First-principles data

Formula  Symmetry  Case  Method  Remark  E − E(most stable terrace site) [eV]
Ag (silver)  Fm-3m, no. 225  atomic S adsorbate on the (111)-oriented surface, unreconstructed vicinal (557) surface with A-type steps (close-packed, square microfacet), terrace width 14.1 Å, one S per 8.6 Å of step length, S in the hcp hollow site at the terrace center, bound to 3 terrace Ag atoms  r²SCAN+rVV10 on rescaled PBEsol geometries  not checked against measurements; sensitive to the k-mesh  0.15
Ru (ruthenium)  P6₃/mmc, no. 194  atomic O adsorbate on the (0001)-oriented surface, non-reconstructed (01-19) vicinal with terraces of mean width 10.5 Å bounded alternately by A and B steps, O decorating the close-packed A step (square-faceted riser) at a line density of 1 per 8.1 Å, hcp hollow site with 2 step-edge and 1 terrace Ru neighbors  DFT (PBEsol)  not checked against measurements  -0.03